Calculated properties

The etch step (*Si)2(*SiH)SiF + HF(g) → (*Si)2SiF2 + *SiH2 (HF breaking the Si-Si dimer bond; doped with P; P in place of a subsurface Si, two bonds from the site) on Si(100)-(2×1):H with one H per dimer atom (cell area 1.18 nm²) was studied in r2SCAN+rVV10 (remark: a state is metallic, and so sensitive to the k-mesh), where its Si-F distance at the transition state (a bond that the reaction forms) equals 1.99 Å, its Si-H distance at the transition state (a bond that the reaction forms) equals 2.00 Å, its fluorine–hydrogen separation in the transition state for the bond that breaks equals 1.03 angstrom, its scissile Si–Si bond length in the transition-state geometry equals 2.87 angstrom and its lower-bound value of the transition structure's imaginary frequency equals 371 cm^-1.

Within r2SCAN+rVV10, the etch step (*NH)(*O)2SiF + CH3F(g) → (*NH)(*O)SiF2 + *OCH3 (CH3F breaking the Si-O back bond; NH in place of one of the site's O neighbours) on OH-terminated SiO₂(101) (α-cristobalite, single silanols, 4.9 OH nm⁻²) (cell area 1.63 nm²) is found to have a Si-F distance at the transition state (a bond that the reaction forms) of 1.73 Å, a O-C distance at the transition state (a bond that the reaction forms) of 2.36 Å, a fluorine–carbon separation in the transition state for the bond that breaks of 2.18 angstrom, a silicon–oxygen separation in the transition state for the bond that breaks of 1.75 angstrom and a lower-bound value of the transition structure's imaginary frequency of 347 cm^-1.